We ran r2SCAN+rVV10 on ScB2(10-11) on a Ta5B6(010) substrate and found that its shortest distance across is 1.74 Å.
We ran r2SCAN+rVV10 on TaN(10-10) (P-6m2) on a LiZnN(110) substrate and found that its shortest distance across is 1.94 Å and its interface dipole is 2.58 eV.
When PtTe(0001) on a SrS2(112) substrate is calculated with r2SCAN+rVV10, the shortest distance across is 3.09 Å and the interface dipole is 0.719 eV.
We ran r2SCAN+rVV10 on Ti6Ge5(010) on an As2Te3(100) substrate and found that its shortest distance across is 2.39 Å and its interface dipole is -0.901 eV.
We ran r2SCAN+rVV10 on CoSi2(111) on an AlN(10-10) substrate, fit 2 and found that its shortest distance across is 1.81 Å and its interface dipole is 1.51 eV.
When P63/mmc Hf(0001) on P-31m SrSb2O6(11-20) is calculated with r2SCAN+rVV10, the shortest distance across is 1.98 Å and the interface dipole is 0.292 eV.
When ZrB12(100) on a GeS(001) substrate, fit 3 is calculated with r2SCAN+rVV10, the shortest distance across is 1.91 Å and the interface dipole is -0.517 eV.
We ran r2SCAN+rVV10 on Ni5Ge3(001) on an InGaN2(010) [wurtzite (10-10)] substrate and found that its shortest distance across is 1.85 Å and its interface dipole is 0.446 eV.
We ran r2SCAN+rVV10 on GeS(100) on a Si2N2O(100) substrate, fit 2 and found that its shortest distance across is 1.80 Å.
We ran r2SCAN+rVV10 on P63/mcm Ti5Si3(10-10) on R-3m LaSb5O12(10-14) and found that its shortest distance across is 1.87 Å.
We ran r2SCAN+rVV10 on Ti5Te4(100) on a MgWO4(110) substrate and found that its shortest distance across is 1.97 Å and its interface dipole is -0.212 eV.
When hexagonal NbN(10-10) on a Ga2AsP(100) [zincblende (110)] substrate is calculated with r2SCAN+rVV10, the shortest distance across is 1.76 Å and the interface dipole is 1.67 eV.